{"formula": "RuAl2Co", "sg": "Fm-3m", "xc": "GGA-PBE", "N(E) within ~0.2 eV of EF [states/eV per atom]": 0.509, "average electron speed at the Fermi level [10⁵ m/s]": 4.720}
{"formula": "InS", "sg": "C2/m", "case": "sheet, 1 layer", "xc": "PBEsol+D3(BJ)", "E_vac − E_CBM [eV]": 3.81}
{"formula": "monoclinic CsRbGe2Br6", "sg": "Pm, #6", "case": "point defect Ge_i^×, 30-atom cell, μi = μi(pure element)", "xc": "MACE-MPA-0 (machine-learned potential)", "ΔEf [eV]": 1.34}
{"formula": "monoclinic PdNb2S6", "sg": "C2/m, #12", "case": "sheet, 2L", "xc": "r2SCAN meta-GGA", "N(E) within ~0.2 eV of EF [states/eV per atom]": 0.155}
{"formula": "rhombohedral InGaSSe", "sg": "R3m, #160", "case": "point defect Va_S^×, supercell of 28 atoms", "xc": "HSE06@PBE", "theoretical largest gap near EF [eV]": 1.007, "theoretical HOMO-LUMO energy gap ΔEHL [eV]": 1.007}
{"formula": "In7AlN8", "sg": "Cm", "case": "neutral N vacancy (site 1 of 6), 32-atom cell, from the pure elements", "xc": "r2SCAN meta-GGA", "ΔEf [eV]": 2.22}
{"formula": "monoclinic Ge5Si3", "sg": "Cm, #8", "xc": "GFN1-xTB (tight binding)", "theoretical HOMO-LUMO energy gap ΔEHL [eV]": 0.119}
{"formula": "HfZr3O8", "sg": "Amm2", "case": "neutral Hf-on-Zr antisite (site 1 of 2), 24-atom cell, from the pure elements", "xc": "SevenNet-l3i5 (machine-learned potential)", "ΔEf [eV]": -0.58}
{"formula": "hexagonal Ga2TeSe", "sg": "P63mc, #186", "case": "sheet, 2L", "xc": "DFT-LDA", "remark": "doubtful", "ionization potential (IP) [eV]": 5.69}
{"formula": "rhombohedral Ga2Al3As4Sb(11-20) surface", "sg": "R3m, #160", "case": "4.1 Å slab", "xc": "GGA-PBEsol", "theoretical lowest direct bandgap [eV]": 1.687}
{"formula": "trigonal CdZn5S3O3", "sg": "P3m1, #156", "xc": "DFT-LDA", "remark": "doubtful", "Hill shear modulus [GPa]": 27.18, "isotropic Young's modulus in the Voigt–Reuss–Hill (VRH) scheme [GPa]": 75.03, "single-crystal elastic constant C11 [GPa]": 139.9, "single-crystal elastic constant C12 [GPa]": 87.54, "single-crystal elastic constant C13 [GPa]": 75.99, "single-crystal elastic constant C33 [GPa]": 183.0}
{"formula": "orthorhombic Ru3Co(100) surface", "sg": "Imm2, #44", "case": "4.0 Å slab", "xc": "GGA-PBEsol", "γ_surf [J m-2]": 3.38}
{"formula": "rhombohedral Ge7Si", "sg": "R3m, #160", "case": "point defect Al_Ge (site 3 of 7), 1 out of 28", "xc": "PET-OMAD-S (machine-learned potential)", "substitution energy E_sub [eV]": 0.23}
{"formula": "monoclinic Ti4Ge3Si5", "sg": "C2, #5", "case": "point defect Sb_Si (next to 3 Ge, 2 Si and 5 Ti), 20% Sb substitution", "xc": "GGA-PBEsol", "N(E) within ~0.4 eV of EF [states/eV per atom]": 0.328}
{"formula": "WC-type NbN", "xc": "LDA (VWN)", "N(E) within ~0.4 eV of EF [states/eV per atom]": 0.137}
{"formula": "monoclinic WMoTe4", "sg": "P21/m, #11", "case": "point defect Sb_Te (site 4 of 4), 6.25% Sb substitution", "xc": "DFT-LDA", "N(E) within ~0.4 eV of EF [states/eV per atom]": 0.315}